Task: estimate the DFT (r2SCAN) result for trigonal BiTi<sub>2</sub>O<sub>6</sub> in P-31m.
Answer: formation energy per atom -2.4 eV/atom

Q: What does r2SCAN+U give for triclinic Cu<sub>4</sub>Mo<sub>5</sub>O<sub>17</sub> in P-1?
A: The formation energy per atom is -1.6 eV/atom.

Task: estimate the r2SCAN+rVV10 result for orthorhombic KSrVO<sub>4</sub> in Pnma.
Answer: formation energy per atom -2.9 eV/atom

Task: estimate the r2SCAN+rVV10 result for monoclinic Hg<sub>24</sub>Cd<sub>7</sub>MoSe<sub>32</sub> in Cm.
Answer: formation energy per atom -0.3 eV/atom